[rev-vdW-DF2] TS for O penetration into the Si/Ti-terminated TiSi(210) surface, axes b < c < a, 1.0 O atoms/nm², between its most stable site up to 2.15 Å deep and that 2.15 to 4.3 Å deep: height of O above the clean surface's top atoms = -3.02 Å, distance from O to the nearest Si = 1.72 Å, distance from O to the nearest Ti = 1.93 Å, Bader charge of O = -1.49 e
[rev-vdW-DF2] transition state for diffusion of O into the Al-terminated γ-TiAl(110) surface, indices of the four-atom cell, the most weakly bound atom of an adsorbed layer of 10.2 O atoms/nm² (7 per cell), with the others left on the surface, between its most stable site up to 2.15 Å deep and that 2.15 to 5 Å deep: height of O above the clean surface's top atoms = -1.64 Å, distance from O to the nearest Al = 1.85 Å, distance from O to the nearest Ti = 1.94 Å, distance from O to the nearest other O of the layer = 2.51 Å, Bader charge of O = -1.55 e
[rev-vdW-DF2] oxygen atom adsorbed on the (111) surface of platinum, O adlayer at 14.8 at./nm² (7 at./cell), energetically preferred site of the most weakly held atom, rest of the layer still on the surface (remark: metastable, as a structure with a displaced host atom lies over 1 eV lower): height of O above the clean surface's top atoms = 1.20 Å, distance from O to the nearest Pt = 2.04 Å, distance from O to the nearest other O of the layer = 2.79 Å, Bader charge of O = -0.60 e
[rev-vdW-DF2] interstitial oxygen just below the aluminum-terminated (100) surface of NiAl, least tightly bound of 7 adsorbed O per cell (10.6 per nm²), incorporated at its most favorable site up to 2.15 Å into the slab, with the others kept on the surface (remark: the layer reconstructs the surface, and other reconstructions may be lower; a whole plane shifted sideways, so it may depend on the slab's size; metastable, as a structure with a displaced host atom lies lower): height of O above the clean surface's top atoms = 0.26 Å, distance from O to the nearest Al = 1.80 Å, distance from O to the nearest Ni = 1.95 Å, distance from O to the nearest other O of the layer = 2.41 Å, Bader charge of O = -1.60 e
[rev-vdW-DF2] the transition state for diffusion of O into the W(110) surface, the most weakly bound atom of an adsorbed layer of 10.5 O atoms/nm² (6 per cell), with the others left on the surface, between its most stable site up to 2.15 Å deep and that 2.15 to 4.3 Å deep: height of O above the clean surface's top atoms = -2.33 Å, distance from O to the nearest W = 1.95 Å, distance from O to the nearest other O of the layer = 4.01 Å, Bader charge of O = -1.25 e